Computed values

According to HISS, C12H14Cl2N2O8 (P-1) (at 1.5 GPa) has a theoretical band gap of 5.25 eV.
According to DFT-PBEsol, La2MoO6 (I-42m) (at 12 GPa) has a 50th-percentile optical transition energy of 7.757 eV.
According to DFT-PBEsol, Pd5Cu4 (I4/mmm) has an incompressibility of 188 GPa.
At the N12 level, Rb2MgPo2 (Ibam) (remark: doubtful: it includes the strain energy of another functional's geometry) shows a formation energy of -0.71 eV per atom.
According to DFT-PBEsol, Mn6NiBi2 (P-62m) (remark: not the ground state) has an incompressibility of 67 GPa.
At the DFT-r2SCAN level, Ca5PdAu4 (P4/mmm) shows a formation energy of -0.79 eV per atom.
At the DFT-PBEsol level, Mn2AgSnTe4 (I-42m) shows a formation energy of -0.01 eV per atom.
According to DFT-r2SCAN, Ge6Se5Te (C2/m) (-1.5% uniaxial strain along [100]) has an a-axis lattice constant of 13.10 Å, a cell length b of 4.055 Å, a c-axis length of 11.54 Å, a calculated density of 5.687 g/cm³, a nearest-neighbor distance averaged over all atoms of 2.658 Å and a minimum first-shell distance around Se of 2.561 Å.
According to r2SCAN+rVV10, Zr2NbSe3Te3 (P3m1) has an electronic DOS in a window of about ±0.2 eV centered on the Fermi energy of 0.447 states/eV per atom.
At the DFT-HSE06 level, Ba2Ag4InSn3 (P-4m2) shows a formation energy of -0.39 eV per atom.
According to rVV10, C18H10Cl2O2S2 (P-1) (-3.6% uniaxial strain along [100]) has a lowest zone-center optical phonon frequency (negative if imaginary) of 57.64 cm-1.
According to MACE-MPA-0 (machine-learned potential), Mg2Cd2ZnTe5 (Cm) has a volume of 34.4 Å3/atom.